Computed values

bcc Mo(110) / D022 Al3Nb(112) junction, listed bottom to top, 12:3 surface-cell match, strain ≤ 0.7%, close-packed rows parallel
functional: RPBE
remark: the same calculation in r2SCAN missed its lab check; an idealized interface
Wad (Al₃Nb on Mo): 3.59 J/m2

coincidence interface of B20 CoSi(001) with Ti(0001), 6:15 surface unit cells, twist angle 0°, in-plane strain in Ti of 3.4% and -0.5%
functional: RPBE
remark: the same calculation in r2SCAN missed its lab check; an idealized interface; the partner is strained, as a thick film wouldn't be; the partner has distorted; the interface was relaxed in a higher electronic state; its electronic or magnetic state is unsure
interfacial adhesion energy: 3.44 J/m2

fcc Cu(111) / Al3-terminated C15 Al2La(111) junction, bottom-to-top order, 16:3 surface-cell match, maximum strain 0.8%, 30° twist between close-packed rows of successive crystals
functional: GGA-PBEsol
remark: the same calculation in r2SCAN missed its lab check; an idealized interface; a lower structure may exist
Wad (Al₂La on Cu): 2.65 J/m2

rocksalt-ZrN(001)/fcc-Rh(111) interface, bottom-to-top order, 3:5 surface-cell match, maximum strain 1.2%, 14° twist between close-packed rows of successive crystals
functional: RPBE
remark: the same calculation in r2SCAN missed its lab check; an idealized interface
work of adhesion Wad of the ZrN (lower)/Rh (upper) interface: 2.04 J/m2

fcc Cu(111) / bcc Mo(110) junction, bottom-to-top order, 11:9 surface-cell match, maximum strain 1%, 5° twist between close-packed rows of successive crystals
functional: GGA-PBEsol
remark: the same calculation in r2SCAN missed its lab check; an idealized interface
work of adhesion of Mo on Cu: 3.84 J/m2

Cu/Ru/Cu trilayer of fcc Cu(111) and hcp Ru(0001), the Ru being 2 atomic planes thick, listed from the bottom up, coherent, strained by up to 6.5%, close-packed rows parallel, the two leads aligned
functional: r2SCAN meta-GGA
remark: this method missed its lab check; an idealized interface; a layer is distorted or partly rebuilt
Dupré work of adhesion of the Ru/upper Cu interface: 3.53 J/m2

the coincidence interface of Cu(111) with N-terminated wurtzite AlN(000-1), matched at 13:9 surface cells, rotated by 13.9°, AlN strained by -2.2% and -2.2%
functional: GGA-PBEsol
remark: the same calculation in r2SCAN missed its lab check; an idealized interface; the clean interface may be only metastable
interfacial adhesion energy: 3.56 J/m2
work of separation W_sep without interfacial atom transfer: 4.32 J/m2

the fcc Ir(111) / 4 atomic planes of hcp Ti(0001) / fcc Ir(111) junction, listed from the bottom up, matched at 16:13:16 surface cells, strained by up to 1.8%, each crystal's close-packed rows turned from the last one's by 14° then 14°, the two leads twinned
functional: RPBE
remark: the same calculation in r2SCAN missed its lab check; an idealized interface
Dupré work of adhesion of the Ti/upper Ir interface: 4.84 J/m2

the bcc Mo(110) / one sheet of h-BN / bcc Mo(110) junction, listed from the bottom up, matched at 7:9:7 surface cells, strained by up to 1.3%, each crystal's close-packed rows turned from the last one's by 6° then 6°, taking the sheet's zigzag rows
functional: rev-vdW-DF2
remark: the same calculation in r2SCAN missed its lab check; an idealized interface; a layer is distorted or partly rebuilt
work of adhesion (between the h-BN and the upper Mo): 1.21 J/m²

bcc Mo(110) / Sc-terminated C15 Al2Sc(111) junction, listed bottom to top, 14:4 surface-cell match, strain ≤ 1.9%, close-packed rows parallel
functional: GGA-PBEsol
remark: the same calculation in r2SCAN missed its lab check; an idealized interface
Wad (Al₂Sc on Mo): 3.29 J/m2

rock-salt TiN(001) / bcc Mo(110) junction, bottom-to-top order, 5:7 surface-cell match, maximum strain 2.6%, 9° twist between close-packed rows of successive crystals
functional: RPBE
remark: the same calculation in r2SCAN missed its lab check; an idealized interface
work of adhesion Wad of the TiN (lower)/Mo (upper) interface: 2.07 J/m2

fcc Cu(111) / D022 Al3Ta(112) junction, bottom-to-top order, 15:3 surface-cell match, maximum strain 2.4%, 11° twist between close-packed rows of successive crystals
functional: GGA-PBEsol
remark: the same calculation in r2SCAN missed its lab check; an idealized interface
Wad (Al₃Ta on Cu): 3.08 J/m2

the fcc Cu(111) / 4 atomic planes of Mo2N (fcc metal with ordered N in half of its octahedral holes)(001) / fcc Cu(111) junction, listed from the bottom up, matched at 10:3:10 surface cells, strained by up to 2%, each crystal's close-packed rows turned from the last one's by 14° then 14°, the two leads twinned
functional: GGA-PBEsol
remark: the same calculation in r2SCAN missed its lab check; an idealized interface
work of adhesion per unit area of the upper Cu to the Mo₂N: 2.60 J/m2

fcc Ir(111) / one sheet of graphene / fcc Ir(111) junction, listed from the bottom up, matched at 13:16:13 surface cells, strained by up to 0.2%, each crystal's close-packed rows turned from the last one's by 14° then 14°, the two leads aligned, taking the sheet's zigzag rows
functional: rev-vdW-DF2
remark: the same calculation in r2SCAN missed its lab check; an idealized interface; a layer is distorted or partly rebuilt; a lower structure may exist
work of adhesion (between the graphene and the upper Ir): 0.91 J/m²

the fcc Cu(111) / 1 atomic plane of bcc Ta(110) / fcc Cu(111) junction, listed from the bottom up, matched at 14:10:14 surface cells, strained by up to 2.1%, each crystal's close-packed rows turned from the last one's by 9° then 9°, the two leads aligned
functional: GGA-PBEsol
remark: the same calculation in r2SCAN missed its lab check; an idealized interface; a layer is distorted or partly rebuilt; a lower structure may exist
Dupré work of adhesion of the Ta/upper Cu interface: 4.15 J/m2

bcc Mo(110) / Pnma Rh2Si(010) junction, bottom-to-top order, 6:1 surface-cell match, maximum strain 2.4%, 5° twist between close-packed rows of successive crystals
functional: RPBE
remark: the same calculation in r2SCAN missed its lab check; an idealized interface
Wad (Rh₂Si on Mo): 3.96 J/m2

hcp Ru(0001) / Mo-terminated A15 Mo3Al(001) junction, bottom-to-top order, 15:4 surface-cell match, maximum strain 1.7%, 14° twist between close-packed rows of successive crystals
functional: RPBE
remark: the same calculation in r2SCAN missed its lab check; an idealized interface; a lower structure may exist
Wad (Mo₃Al on Ru): 4.12 J/m2

L12 Al3Sc(111) / 11 atomic planes of N-terminated rock-salt TiN(111) / L12 Al3Sc(111) junction, stack read upward, surface meshes matched 1:4:1 by count, imposed strain up to 2.3%, close-packed rows and the two electrodes each aligned
functional: r2SCAN meta-GGA
remark: this method missed its lab check; an idealized interface
W_adh of the upper Al₃Sc on TiN: 4.55 J/m2

hcp Ru(0001) / δ-Ni2Si(010) junction, bottom-to-top order, 11:2 surface-cell match, maximum strain 1.8%, 1° twist between close-packed rows of successive crystals
functional: r2SCAN meta-GGA
remark: this method missed its lab check; an idealized interface
Wad (Ni₂Si on Ru): 4.29 J/m2

the bcc Ta(110) / Si-terminated fluorite CoSi2(111) junction, listed from the bottom up, matched at 8:5 surface cells, strained by up to 0.8%, each crystal's close-packed rows turned from the last one's by 25°
functional: GGA-PBEsol
remark: the same calculation in r2SCAN missed its lab check; an idealized interface
Wad (CoSi₂ on Ta): 3.91 J/m2

hcp Ru(0001) / one sheet of graphene / fcc Rh(111) junction, listed from the bottom up, matched at 13:16:13 surface cells, strained by up to 0.8%, each crystal's close-packed rows turned from the last one's by 14° then 14°, taking the sheet's zigzag rows
functional: vdW-DF-cx
remark: the same calculation in r2SCAN missed its lab check; an idealized interface; a layer is distorted or partly rebuilt
work of adhesion (between the lower Ru and the graphene): 1.57 J/m²
work of adhesion (between the graphene and the upper Rh): 1.40 J/m²

coincidence interface of Al3Sc(111) with N-terminated WC-type TaN(0001), 1:4 lattice match, 0° rotation, strains of -1.6% and -1.6% in TaN
functional: r2SCAN+rVV10
remark: the same calculation in r2SCAN missed its lab check; an idealized interface; its electronic or magnetic state is unsure; the parted face is only metastable
interfacial adhesion energy: 6.11 J/m2

bcc Mo(001) / fcc Rh(001) junction, bottom-to-top order, 10:13 surface-cell match, maximum strain 1.4%, 15° twist between close-packed rows of successive crystals
functional: GGA-PBEsol
remark: the same calculation in r2SCAN missed its lab check; an idealized interface
work of adhesion of Rh on Mo: 4.97 J/m2

coincidence interface of Ir(111) with N-terminated WC-type TaN(0001), 16:13 lattice match, 13.9° rotation, strains of 2.7% and 2.7% in TaN
functional: r2SCAN+rVV10
remark: the same calculation in r2SCAN missed its lab check; an idealized interface; its electronic or magnetic state is unsure; the parted face is only metastable
interfacial adhesion energy: 2.98 J/m2

fcc Cu(111) / Al-terminated Cmmm Al2Ti(001) junction, bottom-to-top order, 18:4 surface-cell match, maximum strain 2.5%, 2° twist between close-packed rows of successive crystals
functional: RPBE
remark: the same calculation in r2SCAN missed its lab check; an idealized interface
Wad (Al₂Ti on Cu): 2.35 J/m2

15 atomic planes of N-terminated cubic (rock-salt) TiN(111) sandwiched between two fcc Rh(111) electrodes, stacking sequence from the bottom, 9:7:9 surface-cell match, coherency strain at most 1.2%, relative azimuthal rotation of close-packed rows between neighbours 19° then 19°, twin relationship between the leads
functional: RPBE
remark: the same calculation in r2SCAN missed its lab check; an idealized interface
work of adhesion per unit area of the upper Rh to the TiN: 1.25 J/m2

fcc Rh(111) / 4 atomic planes of W2N (fcc metal with ordered N in half of its octahedral holes)(001) / fcc Rh(111) junction, layers named in order from the bottom, domain matching 15:5:15 in surface cells, strain within 2%, close-packed rows offset in azimuth by 4° then 4° relative to the preceding layer, two leads crystallographically aligned
functional: r2SCAN meta-GGA
remark: this method missed its lab check; an idealized interface; a layer is distorted or partly rebuilt; it has moments that may be an artifact; a lower structure may exist
work of adhesion per unit area of the upper Rh to the W₂N: 4.13 J/m2

hcp Ru(0001) / C40 NbSi2(0001) junction, listed bottom to top, 3:1 surface-cell match, strain ≤ 1.2%, close-packed rows parallel
functional: RPBE
remark: the same calculation in r2SCAN missed its lab check; an idealized interface; a lower structure may exist
Wad (NbSi₂ on Ru): 4.34 J/m2

the hcp Ru(0001) / bcc Mo(110) junction, listed from the bottom up, matched at 12:11 surface cells, strained by up to 2%, each crystal's close-packed rows turned from the last one's by 14°
functional: RPBE
remark: the same calculation in r2SCAN missed its lab check; an idealized interface
work of adhesion of Mo on Ru: 4.23 J/m2

the bcc V(110) / bcc Mo(110) junction, listed from the bottom up, strained by up to 2.8%, close-packed rows parallel
functional: RPBE
remark: the same calculation in r2SCAN missed its lab check; an idealized interface
work of adhesion of Mo on V: 5.29 J/m2

bcc Mo(110) / Rh2Si-terminated MnP-type RhSi(101) junction, bottom-to-top order, 8:2 surface-cell match, maximum strain 2.7%, 4° twist between close-packed rows of successive crystals
functional: RPBE
remark: the same calculation in r2SCAN missed its lab check; an idealized interface
Wad (RhSi on Mo): 3.24 J/m2

interface between bcc niobium (110) and fcc copper (111), bottom-to-top order, 10:14 surface-cell match, maximum strain 1.6%, 9° twist between close-packed rows of successive crystals
functional: RPBE
remark: the same calculation in r2SCAN missed its lab check; an idealized interface
work of adhesion of Cu on Nb: 2.60 J/m2